{"formula": "Ba2(O2)F6", "sg": "P-1", "xc": "HSE06", "clamped-ion dielectric permittivity ε(∞)": 3.11, "refractive index (RI)": 1.76, "Δn": 0.766, "below-bandgap Fresnel reflectance": 0.077, "electronic polarizability [Å³ per formula unit]": 17.0}
{"formula": "DyRh3C", "sg": "Pm-3m, no. 221", "case": "valence-band holes", "xc": "r2SCAN + SOC", "remark": "The undoped crystal's own electrons and holes change the coefficient by 10 μV/K or more up to 10²⁰ per cm³ at 300 K, up to 10²⁰ at 600 K and up to 10²¹ at 900 K, and the second set's often at heavier doping and lower temperature too. Those values, of which some even have their sign reversed, hang on the overlap, and on giving electrons and holes the same relaxation time. r2SCAN can close a real gap. In the DFT code and without spin-orbit coupling, HSE06 gives these bands no gap", "(PF/τ)_max (300 K) [×10¹⁰ W/(m K² s)]": 2.3, "(PF/τ)_max (600 K) [×10¹⁰ W/(m K² s)]": 5.2, "(PF/τ)_max (900 K) [×10¹⁰ W/(m K² s)]": 7.6}
{"formula": "delafossite YbAgO2", "xc": "r2SCAN", "rms vibrational amplitude of silver along a single axis at T = 0 K [Å]": 0.048, "rms vibrational amplitude of ytterbium along a single axis at T = 0 K [Å]": 0.031, "rms vibrational amplitude of oxygen along a single axis at T = 0 K [Å]": 0.054}
{"formula": "Li3AsO4", "sg": "Pmn21", "xc": "r2SCAN", "remark": "signs depend on the cell's orientation", "lattice contribution to the linear electro-optic coefficient r33 [pm/V]": -0.83, "lattice contribution to the linear electro-optic coefficient r13 [pm/V]": 0.38, "lattice contribution to the linear electro-optic coefficient r23 [pm/V]": 0.45, "lattice contribution to the linear electro-optic coefficient r51 [pm/V]": 0.29, "lattice contribution to the linear electro-optic coefficient r42 [pm/V]": 0.31}